β-Ga2O3 (space group C2/m), Pb on Ga's site, octahedral Ga site, charge +1 / r²SCAN / lead–oxygen distance for the 3 closest oxygen neighbors: 2.11 Å / stretching force constant between lead and each of its 3 nearest oxygen atoms: 10.4 eV/Å² / 4th shortest Pb–O interatomic distance: 2.17 Å / Pb–O stretching force constant for the 4th nearest O atom: 7.3 eV/Å² / Pb–O distance (5th to 6th nearest O atoms): 2.21 Å / bond-stretching force constant k between Pb and its 5th through 6th closest O atoms: 5.7 eV/Å²